Computed values

Cd ZIF with F at position 2 and F at 4 and 5 by PBE-D4 => real part of the refractive index 1.259, static permittivity 1.97, mass density (ρ) 1.17 g/cm^3
Ba3Sc2O5I2 [I4/mmm] by r2SCAN, of the electrons alone, at long wavelengths => optical index n 2.014, birefringence 0.036
LuPaO4 [I41/amd] by r2SCAN, of the electrons alone, at long wavelengths => optical index n 2.257, birefringence 0.045
NaLiSc2O4 [R-3m] by r2SCAN, of the electrons alone, at long wavelengths => optical index n 1.921, birefringence 0.248